Simulation summary

Al(CH2CHCH2)I surface species on a NiAl(100) slab with aluminum termination was studied in rev-vdW-DF2, where its shortest bond from adsorbate Al to surface Al equals 2.55 Å, its shortest bond from adsorbate C to surface Al equals 2.03 Å, its shortest bond from adsorbate I to surface Al equals 2.78 Å, its Al-C bond length within the adsorbate equals 2.02 Å, its C-C bond length within the adsorbate equals 1.54 Å and its Al-I bond length within the adsorbate equals 2.92 Å. The reaction O-Zr(NEtMe)3* + N2H4 → O-Zr(NEtMe)2(NHNH2)* + HNEtMe (co-reactant's ligand exchange; following O-H* + Zr(NEtMe)4 → O-Zr(NEtMe)3* + HNEtMe; the grafted Zr is bonded to one O and one OH of the surface) on α-cristobalite SiO2(101) with a single-silanol surface concentration of 4.9 × 10¹⁴ cm⁻² (cell area 1.63 nm²) was studied in rev-vdW-DF2//r²SCAN+rVV10 (remark: not checked against measurements), where its adsorption energy before reaction (negative if bound) equals -0.92 eV and its reaction energy (from the separated reactants to the separated products, at the best site found) equals -0.30 eV. a short-circuited stack of SrO-terminated SrRuO3(001) bottom electrode, tetragonal P4mm BaTiO3 (001) film and Ir(001) top electrode (17 cation planes ending in TiO2, cubic perovskite SrRuO3 and fcc Ir electrodes coherently matched to the film, abrupt single-domain model, P pointing from the top interface toward the bottom after self-switching from the opposite polarity) was studied in r²SCAN+rVV10 (remark: not checked against measurements; sensitive to spin; a band edge is near the Fermi level in r2SCAN+rVV10, so carriers may spill into the film), where its out-of-plane electric field in the film (negative if it opposes the polarization) equals -0.8 MV/cm. Within r²SCAN on HSE06 geometries, Ir_{In} in bixbyite indium oxide (Ia-3, #206) (charge +1, spin 1/2, on the In site with 6 O at a mean 2.18 Å, about Ci symmetry, nucleus: In with 6 O at 2.11 to 2.29 Å, 3.35 Å from the atom with the most spin, mean of 2 alike) (remark: the isotropic part lacks core polarization) is found to have an isotropic ¹¹⁵In hyperfine coupling a of 177 MHz and an axial ¹¹⁵In hyperfine coupling b (A∥ = a + 2b) of 7.43 MHz.